Calculated properties

Calculations on a Zn atom (neighbours O at 1.95, 2.00 and 2.07 Å; H at 1.65 Å; nearest metal In at 3.10 Å; 1.65 Å from the defect) at an O vacancy holding two H (charge 0; as two H on metals; the missing O was bonded to 2 In and 1 Zn; nearest metals Zn at 2.0 Å, In at 2.2 Å, In at 2.5 Å, Zn at 2.7 Å and In at 3.5 Å) in amorphous In-Zn oxide (In:Zn = 5:1) with DFT-r2SCAN (remark: not checked against measurements; a learned potential made the glass; includes a lasting rearrangement of the glass; with the core hole its sign may differ) yield a Zn 1s BE shift (initial state only) vs. mean Zn BE of the defect-free film of 0.56 eV and an initial-state contribution to the Zn 1s binding energy shift, referenced to the same atom with no defect present of 0.64 eV.